Simulation summary

Formula & Case & Method & Remark & Transition level above valence band of Si0.5Ge0.5 (0/-1) [eV] \\
\hline
O vacancy with added N near the interface of SiO2 on Si0.5Ge0.5(001) strained to Si & depth in Si$_{0.5}$Ge$_{0.5}$ = 0.3 Å, relative to interface 1 & hybrid DFT (HSE06) & one site in one model; one charge is only metastable; this method missed its lab check & -0.18 \\
missing silicon atom near the interface of pseudomorphic Si$_{0.5}$Ge$_{0.5}$ on Si(001) & 0.7 Å deep in the Si from interface 1, site with 1 Ge and 3 Si bonds & TASK & one site in one model; one charge is only metastable; the defect moves or rebonds away from this site; a nearby site is lower; a lower state of another sort isn't counted; the same calculation in HSE06 missed its lab check & -0.36 \\